Simulation summary

Calculations on Ni5Si (space group No. 65) with r2SCAN meta-GGA yield a magnetization M of 0.29 μB per atom.

Calculations on Cd4Mg2SeTe5 (space group No. 8) with DFT-LDA yield a hole effective mass mh* harmonically averaged over directions of 0.221 m_e.

With HSE06 hybrid DFT, we obtain for Sr9Cd4Bi9 (space group Pbam) (+2% biaxial strain in the (010) plane) an electronic DOS in a window of about ±0.4 eV centered on the Fermi energy of 0.248 states/eV per atom, a ΔE vs. the undeformed cell of 5.086 meV per atom and an average in-plane stress (σxx + σyy)/2 (tensile > 0) of 1.117 GPa.

With PET-MAD-S 1.6+D3(BJ) (machine-learned potential), we obtain for β-InSe a V/N of 29.5 Å³/atom.

Calculations on Cu6Sn (space group No. 166) with PET-MAD-S 1.6 (machine-learned potential) yield a formation enthalpy of 0.06 eV atom⁻¹.

With DFT (PBEsol), we obtain for Rh7Zn (space group No. 225) a V/N of 13.5 Å³/atom.

With rev-vdW-DF2, we obtain for TiPt2S2Se4 (space group No. 156) (pressure: 1 GPa) an electronic DOS in a window of about ±0.2 eV centered on the Fermi energy of 0.261 states/eV per atom.

Calculations on Pd3Fe7 (space group No. 12) with PET-OMat-S (machine-learned potential) yield a bulk elastic modulus of 127 GPa.

Calculations on Au3In2 (space group Fddd) with r²SCAN-L yield an electronic DOS in a window of about ±0.2 eV centered on the Fermi energy of 0.307 states/eV per atom and a total-energy difference E − E_P-3m1 of 41.98 meV per atom.

With HSE06 hybrid DFT, we obtain for ordered Ba0.5Ca0.5N2 (space group No. 5) (sheared by +1.5% between the [001] and [010] axes) an electronic DOS in a window of about ±0.2 eV centered on the Fermi energy of 0.325 states/eV per atom.

Calculations on SiS (space group No. 12) with HSE06 hybrid DFT yield a calculated minimum vertical band gap of 1.229 eV.

Calculations on RhPdAs (space group No. 129) (-0.8% uniaxial strain parallel to [100]) with DFT-LDA yield an electronic DOS in a window of about ±0.2 eV centered on the Fermi energy of 0.142 states/eV per atom, a ΔE vs. the undeformed cell of 0.432 meV per atom and a longitudinal stress in uniaxial tension (+) or compression (−) of -1.161 GPa.